Simulation summary

Q: What does transition-state theory on HSE06-D3(BJ)//r2SCAN+rVV10 with a CCSD(T) cluster correction give for the etch step (*O)3SiF + H2O(g) → (*O)2SiF(OH) + *OH (H2O breaking the Si-O back bond) on low quartz SiO$_2$(10-10) with 7.6 vicinal silanols per square nanometre (1.31 nm² surface cell) (remark: r2SCAN+rVV10 missed its lab check on barriers)?
A: The log10 of the rate of crossing the barrier in s⁻¹ (from the gas at 1 Torr, per free site, 250 °C) is -8.6, the log10 of the rate of crossing the barrier in s⁻¹ (from the gas at 1 Torr, per free site, 600 °C) is -4.5, the log10 of the rate constant of crossing the barrier in s⁻¹ (from the adsorbed state, 25 °C) is -17.0, the log10 of the rate constant of crossing the barrier in s⁻¹ (from the adsorbed state, 250 °C) is -4.6 and the log10 of the rate constant of crossing the barrier in s⁻¹ (from the adsorbed state, 600 °C) is 2.0.